DFT results

According to TPSS, a (100) slab of CsCNS (Pnma, orthorhombic) (slab thickness = 8.2 Å) has an E$_{vac}$ − E$_{CBM}$ of 1.11 eV.
At the r²SCAN level, the (100) surface of RhGe (Pnma) (11.3 Å film) shows an average DOS within approximately ±0.2 eV of the Fermi level of 0.516 states/eV per atom.
At the GGA-PBEsol level, NaCl-type HfC shows an enthalpy of formation of -1.03 eV per atom. Measurements on HfC (Fm-3m) find a formation enthalpy of -52.3 kcal/mol (298 K).
At the HSE06@PBE level, a (100) slab of LiBeP (P4/nmm, tetragonal) (slab thickness = 5.4 Å) shows a VBM depth below vacuum of 4.89 eV.